We ran r2SCAN+rVV10 on atomic N adsorbed on GaAs(100)-(2×2), ending in As-S pairs (adsorbate density 0.78 nm^-2) and found that its shortest bond from adsorbate N to surface Ga is 1.96 Å and its shortest bond from adsorbate N to surface As is 1.80 Å.